Computed values

r2SCAN on HSE06 geometries predicts that a vacancy of B next to a vacancy of N in BN (F-43m) (charge +1, spin 1/2, about Cs symmetry, nucleus: B with 4 N at 1.52 to 1.59 Å, 1.52 Å from the atom with the most spin) (remark: in a test radical the isotropic part was over 25% off the all-electron value) has an isotropic ¹¹B hyperfine coupling constant of -20.2 MHz and a dipolar hyperfine coupling T of ¹¹B (A∥ = a<sub>iso</sub> + 2T) of 2.27 MHz.
PBEsol on HSE06 geometries gives a nearest-neighbor B<sub>C</sub>–B<sub>C</sub> pair in 4H-SiC (P6<sub>3</sub>mc) (4H polytype, charge +1, spin 1/2, on the quasi-cubic site of C and the quasi-cubic site of C, about C1 symmetry, nucleus: B with 4 Si at 1.94 to 2.12 Å, part of the defect and with the most spin) (remark: probably depends on the cell's size) an isotropic ¹¹B hyperfine coupling constant of 6.06 MHz, a dipolar hyperfine coupling T of ¹¹B (A∥ = a<sub>iso</sub> + 2T) of 6.66 MHz, a ¹¹B quadrupolar coupling constant C<sub>Q</sub> of 2.46 MHz and an atomic spin population (Voronoi partitioning) of 0.093 electrons.